Simulation summary

At the HSE06 hybrid DFT level, the (01-12) surface plane of trigonal Ba3MnNb2O9 in P-3m1, #164 (terminated by a half-occupied layer of O, with BaNbO beneath, from the bulk band edges) shows an electron affinity of 2.10 eV.
According to r2SCAN meta-GGA, the (100) surface plane of orthorhombic Ca3Ag4Ge4 in Immm, #71 (Ca3Ag4Ge4-terminated, with Ca3Ag4Ge4 beneath) has a workfunction of 3.82 eV.
According to r2SCAN+rVV10, the (001) surface plane of tetragonal BaCdSb2 in I4/mmm, #139 (terminated by a half-occupied layer of Ba, with Sb beneath) has a workfunction of 1.85 eV.
According to r2SCAN with HSE06 band edges, an O-site vacancy in orthorhombic La3NbO7 in Cmcm, #63 (16h site at (0.12, 0.31, 0.53)) (remark: further charges may be stable; The perfect crystal gains by a distortion that a defect or a carrier set off in another calculation, so it is probably unstable at 0 K, and these numbers are for the undistorted form) has an E_ZPL (hole capture, initial charge +1) of 3.63 eV, a Franck–Condon relaxation energy on hole trapping by the +1 charge state of 0.71 eV, an average phonon energy for hole capture in charge state +1 of 79 meV, a S (Huang–Rhys, lower bound) for h⁺ capture at q = +1 of 8.9, a classical NMP hole-capture barrier (initial charge state +1) of 3.04 eV and a luminescence peak if a centre of charge +1 captures a hole radiatively of 2.93 eV.
At the r2SCAN meta-GGA level, the (110) surface plane of cubic HoB6 in Pm-3m, #221 (terminated by a half-occupied layer of HoB2, with 2 B beneath) shows a change in distance of the outermost Ho atoms from the slab midplane on relaxation of -0.43 Å and a change in distance of the outermost B atoms from the slab midplane on relaxation of -0.03 Å.
At the r2SCAN with HSE06 band edges level, C on P's site in alpha-ZnP2 in P43212 (site 8b at 0.01 0.02 0.37) shows an E_ZPL (electron capture, initial charge 0) of 1.61 eV, a relaxation energy for electron capture in charge state 0 of 0.16 eV, a mean phonon energy of the q → q − 1 electron-capture transition with q = 0 of 49 meV, a Huang–Rhys factor (lower bound) for electron capture in the 0 charge state of 3.2, a classical barrier for nonradiative electron capture in the 0 charge state of 3.40 eV and a PL peak position for radiative electron capture by the 0 charge state of 1.45 eV.
According to HSE06 hybrid DFT, interstitial H in wurtzite InAs in P63mc has a (+/0) charge transition level above the VBM of 0.47 eV and a donor ionization energy (+/0) of 0.00 eV.
According to r2SCAN meta-GGA, the (001) surface plane of tetragonal Ca5MgZn2 in I4/mcm, #140 (terminated by a half-occupied layer of Mg, with 2 Ca beneath) has a workfunction of 3.05 eV.
According to r2SCAN meta-GGA, the (011) surface plane of orthorhombic NaNb3O8 in Ibam, #72 (O-terminated, with O and 2 O beneath) has a change in distance of the outermost O atoms from the slab midplane on relaxation of 0.06 Å.
According to r2SCAN meta-GGA, the (100) surface plane of tetragonal Ta2FeB2 in P4/mbm, #127 (terminated by a half-occupied layer of Fe, with B beneath) has an azimuthally averaged tensile surface stress of 2.8 N/m.
According to r2SCAN+rVV10 with HSE06 band edges, Al on In's site in InAlAs2 in R3m (in the growth that favours it most) has a defect formation energy with E_F halfway between the VBM and CBM of -0.10 eV.
According to r2SCAN+U, the (100) surface plane of cubic ZnMo2O4 in Fd-3m, #227 (Zn-terminated, with Mo2O4 beneath, from the bulk band edges) has an electron affinity of 2.62 eV.
According to r2SCAN meta-GGA, the (10-10) surface plane of hexagonal La2RhAl3 in P6_3/mmc, #194 (terminated by 2 La, with Al beneath) has an azimuthally averaged tensile surface stress of 2.5 N/m.
According to r2SCAN+rVV10 with HSE06 band edges, a native Sb interstitial in rhombohedral ScSbSe3 in R3m, #160 (in the growth regime where the defect forms most readily) (remark: further charges may be stable) has a defect formation energy with E_F halfway between the VBM and CBM of 2.33 eV.
At the r2SCAN meta-GGA level, the (111) surface plane of cubic Laves phase SrRh2 (terminated by a half-occupied layer of Rh, with Sr beneath) shows a surface energy γ of 1.19 J/m2.
According to r2SCAN with HSE06 band edges, Zn-site Pd in zincite (ZnO) has an E_ZPL (hole capture, initial charge 0) of 1.45 eV, a Franck–Condon relaxation energy on hole trapping by the 0 charge state of 0.66 eV, an average phonon energy for hole capture in charge state 0 of 38 meV, a S (Huang–Rhys, lower bound) for h⁺ capture at q = 0 of 17.6, a classical NMP hole-capture barrier (initial charge state 0) of 0.23 eV and a luminescence peak if a centre of charge 0 captures a hole radiatively of 0.78 eV.
According to HSE06 hybrid DFT, the (011) surface plane of orthorhombic Rb2Pt3US6 in Fmmm, #69 (terminated by 2 S, with RbS beneath, from the bulk band edges) has an electron affinity of 3.64 eV.
At the r2SCAN meta-GGA level, a disordered solid solution of Ni0.746Al0.254 in Fm-3m, #225 shows a V/N of 11.2 A^3/atom.
At the r2SCAN meta-GGA level, the (001) surface plane of orthorhombic Fe5Co6Al in Immm, #71 (Fe2Co2-terminated, with Fe2Co2 beneath) shows a workfunction of 4.93 eV.
At the r2SCAN+rVV10 level, a self-trapped electron in Sn5(BF4)F9 in P21/c shows a trapping energy of 1.16 eV, an energy level below the conduction band minimum of 2.55 eV and a lattice deformation energy of 1.39 eV.
According to r2SCAN meta-GGA, the (10-11) surface of BaCu2Si in R-3m (ending in half a plane of Si over Cu) has a workfunction of 3.48 eV.
At the r2SCAN+rVV10 with HSE06 band edges level, Sm on Ba's site in Ba4TiSb4 in P42/nmc shows an emission linewidth at room temperature for hole capture by the 0 charge state of 0.22 eV.
At the r2SCAN meta-GGA level, the (110) surface plane of xenotime TmPO4 (terminated by 2 O, with TmP beneath) shows a change in distance of the outermost O atoms from the slab midplane on relaxation of 0.05 Å.
At the HSE06 hybrid DFT level, Cd-site Na adjacent to a Te-site vacancy in zinc-blende CdTe in F-43m, #216 shows a (+/-) charge transition level above the VBM of 1.28 eV and a (+/-) charge transition level below the CBM of 0.24 eV.
At the r2SCAN with HSE06 band edges level, an O-site vacancy in orthorhombic Li2Mg2(SO4)3 in Pbcn, #60 (Wyckoff 8d, x = 0.18, y = 0.17, z = 0.74) (remark: further charges may be stable) shows an emission bandwidth at room temperature for electron capture by a center of charge +1 of 1.06 eV.
At the r2SCAN+rVV10 level, monoclinic PtCrSe4 in C2/m, #12 shows an energy per unit area required to peel a layer from the bulk of 28.6 meV/Å^2, a layer exfoliation energy (ΔE_exf) of 111 meV atom⁻¹, a rigid-layer exfoliation energy of 37.4 meV/Å^2, an E_exf (lower-energy stacking) of 29.3 meV/Å^2 and a monolayer DOS at E_F of 0.41 per eV per atom.
According to r2SCAN meta-GGA, the (001) surface of Ba6ZnAl in I4/mmm (ending in Ba over Ba and, on the other side, ending in 2 Ba over ZnAl) has a mean specific surface energy of 0.27 J/m2 and a mean direction-averaged surface stress (tensile positive) of 0.2 N/m.
According to r2SCAN meta-GGA, an isolated Rh solute atom in C11b MoSi2 (remark: it replaces Mo; with a chemical potential of -1.41 eV for the replaced atom) has an enthalpy of solution from the pure element of -0.18 eV.
At the r2SCAN with HSE06 band edges level, Cd-site Li in rhombohedral CdGaAsS in R3m, #160 (remark: further charges may be stable) shows an E_ZPL (electron capture, initial charge 0) of 1.17 eV, a relaxation energy for electron capture in charge state 0 of 0.65 eV, a mean phonon energy of the q → q − 1 electron-capture transition with q = 0 of 23 meV, a Huang–Rhys factor (lower bound) for electron capture in the 0 charge state of 28.4, a classical barrier for nonradiative electron capture in the 0 charge state of 0.10 eV and a PL peak position for radiative electron capture by the 0 charge state of 0.52 eV.
According to r2SCAN+U, a disordered solid solution of V0.65Ti0.35O2 in Pnma, #62 has an average first-neighbour V–O interatomic distance of 1.94 Å and an average first-neighbour Ti–O interatomic distance of 1.97 Å.
At the r2SCAN+rVV10 with HSE06 band edges level, I on Te's site in KLaTe2 in R-3m (in the growth that favours it most) shows a defect formation energy with E_F halfway between the VBM and CBM of -0.18 eV.
At the HSE06 hybrid DFT level, the (101) surface plane of tetragonal Ti2Mn2CoIrSi2 in P-4m2, #115 (terminated by 2 Ti, with CoIr beneath, from the bulk band edges) shows a VBM depth below vacuum of 3.69 eV.